Calculated properties

According to r2SCAN, CrRuGa (I4mm) has a mean Cr spin magnetic moment including the spin polarization it induces of 2.5 Bohr magnetons.

At the r2SCAN+U+rVV10 level, Br2FTi (Immm) shows a mean Ti spin magnetic moment including the spin polarization it induces of 1 Bohr magnetons.

According to r2SCAN, Ba2MgO6Pt (Fm-3m) has a mean Pt spin magnetic moment including the spin polarization it induces of 1.99 Bohr magnetons.

At the r2SCAN level, CsPb2MnBr8 (P-1) shows a mean Mn spin magnetic moment including the spin polarization it induces of 3.99 Bohr magnetons.

According to r2SCAN, Cu4HfSc (P4/mmm) has a mean Hf spin magnetic moment including the spin polarization it induces of 0.25 Bohr magnetons.

According to r2SCAN+U, LaMgMnSnO6 (Pc) has a mean Mn spin magnetic moment including the spin polarization it induces of 4 Bohr magnetons.

At the r2SCAN level, SbTi3 (Pm-3m) shows a mean Ti spin magnetic moment including the spin polarization it induces of 0.69 Bohr magnetons.

At the r2SCAN level, HgS2V (Pmc21) (remark: With all its spins parallel, the crystal lies 22 meV per spin above this order in r2SCAN, which is far more than in the model. So its spins don't follow the model, and none of these values can be relied on) shows a mean V spin magnetic moment including the spin polarization it induces of 0.87 Bohr magnetons.

According to r2SCAN+U, AlAsO6V (P42nm) has a mean V spin magnetic moment including the spin polarization it induces of 1 Bohr magnetons.

According to r2SCAN+U, EuAl2Si2O8 (P-3) has a mean Eu spin magnetic moment including the spin polarization it induces of 6.99 Bohr magnetons.

At the r2SCAN+rVV10 level, GdKS2 (R-3m) shows a mean Gd spin magnetic moment including the spin polarization it induces of 7 Bohr magnetons.

According to r2SCAN+U, Co3Mg2O8 (P63mc) has a mean Co spin magnetic moment including the spin polarization it induces of 1 Bohr magnetons.